Computed values

Ga2AsSb in Pmn2_1, No. 31 by r2SCAN -> frequency of the lowest Γ-point optical mode (negative values denote imaginary frequencies) 49.91 cm⁻¹
MgGa2GeN4 in Pmm2, +2% biaxial strain in the (001) plane, other dimensions held by PBEsol (remark: without LO-TO splitting) -> highest phonon wavenumber at q = 0 (without LO–TO splitting) 722 cm⁻¹
Al2ScLaO6 in P4/mmm, No. 123, pressurized to 10 GPa by PET-OMat-S (machine-learned potential) -> V/N 9.9 Å3/atom
VAsCl in Amm2, No. 38, -4.5% equibiaxial strain in (100) by vdW-DF -> magnetic moment per atom 0.02 μB/atom